{"formula": "GaSeF", "sg": "P63mc", "xc": "PET-MAD-S 1.6 (machine-learned potential)", "remark": "without LO-TO splitting", "highest zone-center phonon [cm-1]": 325}
{"formula": "SnIn2FeO6", "sg": "R3", "xc": "SevenNet-l3i5 (machine-learned potential)", "volume [Å³/atom]": 12.7}
{"formula": "zirconia", "case": "sheet", "xc": "HSE", "calculated band gap [eV]": 6.13}
{"formula": "Sn3Mg3Se2Te4", "sg": "C2/m", "case": "+1% uniaxial strain along [001]", "xc": "r²SCAN", "volume [Å³/atom]": 28.2}
{"formula": "MoV2TaO6", "sg": "R3", "case": "-1.6% biaxial strain in the (0001) plane", "xc": "r²SCAN", "remark": "doubtful", "strain normal to the (0001) plane [%]": 1.913}
{"formula": "Mg2SeS", "sg": "P-4m2", "case": "-3% uniaxial strain along [100], other dimensions held", "xc": "HSE", "calculated band gap [eV]": 3.80}
{"formula": "Pd5CrP", "sg": "P4/mmm", "xc": "MACE-MPA-0 (machine-learned potential)", "bulk modulus [GPa]": 142}
{"formula": "Re3Ge", "sg": "I4/mmm", "xc": "HSE", "calculated band gap [eV]": 0.00}